{"compound": "freestanding (001)-oriented HfO₂ thin film 2 cation layers thick, cut from the ferroelectric orthorhombic Pca2_1 phase", "system": "polar axis along c, 2 H₂O adsorbed on each surface per 26 Å² cell", "method": "HSE06 on r²SCAN+rVV10 geometries", "remark": "not checked against measurements; includes the effect of the field from its faces' net charge; it may have no barrier to the lower form; only metastable", "surface excess energy per unit area relative to the parent crystal and gaseous H₂O at 0 K, averaged over both sides [J/m²]": 0.049, "ΔE vs. bulk m-phase (P21/c) and free H₂O at 0 K [meV per cation]": 112.6}
{"compound": "freestanding (001)-oriented Hf₀.₅Zr₀.₅O₂ thin film 8 cation layers thick, cut from the ferroelectric orthorhombic Pca2_1 phase", "system": "alternating hafnium and zirconium planes, polar c axis, lattice relaxed in the film plane, areas taken as cut, both faces bare and named by the polarization as cut", "method": "PBEsol on r²SCAN+rVV10 geometries", "remark": "not checked against measurements; the film left that phase as it relaxed, and what it became depends on the search", "surface excess energy per unit area relative to the parent crystal, averaged over both sides [J/m²]": 1.254, "excess energy over the monoclinic bulk crystal (space group P21/c) [meV per cation]": 314.6}